Computed values

Q: What does AM05 give for TaWMo<sub>2</sub> (space group C2/m)?
A: The formation energy per atom is -0.09 eV per atom.